Na2CaPd2O6 (space group C2/m) / r2SCAN / calculated VBM–CBM gap 1.31 eV
Zn$_2$Cu$_7$Y$_3$ (space group R$\bar{3}$m) / r2SCAN / calculated VBM–CBM gap 0.00 eV
CsCaUBr6 (space group P-31c) / HSE06 / calculated VBM–CBM gap 3.33 eV
Mn$_8$CrNb$_3$ (space group Cm) / r2SCAN / calculated VBM–CBM gap 0.00 eV
C$_6$H$_{14}$N$_8$O$_4$ (space group P2$_1$/c) / HSE06 / calculated VBM–CBM gap 4.25 eV
VScSb (space group Pnma) / r2SCAN / calculated VBM–CBM gap 0.00 eV
NiFrPS$_4$ (space group I4/mcm) / HSE06 / calculated VBM–CBM gap 3.00 eV
InNi$_6$Zr (space group P4/mmm) / r2SCAN / calculated VBM–CBM gap 0.00 eV
BaCoWO6 (space group C2) / HSE06 / calculated VBM–CBM gap 3.11 eV
CaSb$_2$F$_{12}$ (space group C2) / HSE06 / calculated VBM–CBM gap 7.25 eV
TaNiPd (space group Cmcm) / r2SCAN / calculated VBM–CBM gap 0.00 eV
Zn$_2$SeO$_3$F$_2$ (space group Pnma) / HSE06 / calculated VBM–CBM gap 6.19 eV
Ru$_3$Ta (space group P$\bar{6}$m2) / r2SCAN / calculated VBM–CBM gap 0.00 eV
OsLi$_2$CsBr$_8$ (space group P$\bar{1}$) / HSE06 / calculated VBM–CBM gap 1.31 eV
Li6PuO6 (space group R-3m) / r2SCAN+U / calculated VBM–CBM gap 1.41 eV
TiNpKO$_5$ (space group C2/c) / HSE06 / calculated VBM–CBM gap 2.73 eV
SiH$_3$I (space group P2$_1$/c) / HSE06 / calculated VBM–CBM gap 5.10 eV
K$_2$P$_3$ (space group Fmmm) / HSE06 / calculated VBM–CBM gap 1.28 eV
Be$_2$Gd$_2$GeO$_7$ (space group P$\bar{4}$2$_1$m) / HSE06 / calculated VBM–CBM gap 6.31 eV
Zr$_6$MnCsI$_{14}$ (space group Cmce) / HSE06 / calculated VBM–CBM gap 1.62 eV
K3LaSm2S6 (space group C2/m) / HSE06 (remark: 4f levels left out) / calculated VBM–CBM gap 3.27 eV
In$_3$ICl$_2$ (space group I4/mmm) / HSE06 / calculated VBM–CBM gap 1.05 eV
Mg5TiO4(BO3)2 (space group Pmc21) / HSE06 / calculated VBM–CBM gap 2.08 eV
Fe$_3$MnTe$_4$ (space group Cm) / HSE06 / calculated VBM–CBM gap 1.34 eV